Computed values

| compound | theory | remark | thermodynamic energy threshold E_thr at 0 K [eV] |
|---|---|---|---|
| Br⁻ + CoBr⁺ ion-pair channel of gas-phase CoBr2 under electron impact | B2GP-PLYP-D3(BJ)//ωB97X-D3(BJ) | not checked against measurements | 8.90 |
| the gas-phase dissociative electron attachment e⁻ + ZrOF2 → ZrOF⁻ + F | CCSD(T)//ωB97X-D3(BJ) | not checked against measurements | 4.81 |
| the gas-phase dissociative electron attachment e⁻ + AlH2(SMe) → AlH2 + SMe⁻ | CCSD(T)//ωB97X-D3(BJ) | not checked against measurements | 2.10 |
| the gas-phase dissociative ionization e⁻ + NiOI → NiO + I⁺ + 2 e⁻ | CCSD(T)//ωB97X-D3(BJ) | not checked against measurements; includes a large, rough spin-orbit shift | 12.33 |
| gas-phase ion-pair formation e⁻ + MoMe2 → MoMe⁺ + CH3⁻ + e⁻ | ωB97M-V//ωB97X-D3(BJ) | not checked against measurements | 9.46 |
| gas-phase dissociative electron attachment e⁻ + TiCp(NH2) → Ti(NH2)⁻ + Cp | B2GP-PLYP-D3(BJ)//ωB97X-D3(BJ) | not checked against measurements | 3.84 |
| dissociative electron ionisation of an isolated ZnCl(OSiH3) molecule into ZnCl⁺, neutral SiH3O and 2 outgoing electrons | CCSD(T)//ωB97X-D3(BJ) | not checked against measurements | 13.48 |
| the gas-phase dissociative ionization e⁻ + TaF5(C2H4) → TaF5⁺ + C2H4 + 2 e⁻ | ωB97M-V//ωB97X-D3(BJ) | not checked against measurements | 13.82 |
| gas-phase dissociative electron attachment e⁻ + WF5(NEt2) → WF5 + NEt2⁻ | r²SCAN-D4//ωB97X-D3(BJ) | not checked against measurements | 2.67 |
| gas-phase DEA reaction TeO2(OH) + e⁻ → TeO(OH) + O⁻ | r²SCAN-D4//ωB97X-D3(BJ) | not checked against measurements | 1.20 |
| the gas-phase dissociative electron attachment e⁻ + InHCl2 → InCl2 + H⁻ | CCSD(T)//ωB97X-D3(BJ) | not checked against measurements | 2.16 |
| gas-phase reaction e + Ru(CO)2(N2) → CO⁺ + Ru(CO)(N2) + 2e | r²SCAN-D4//ωB97X-D3(BJ) | not checked against measurements | 15.81 |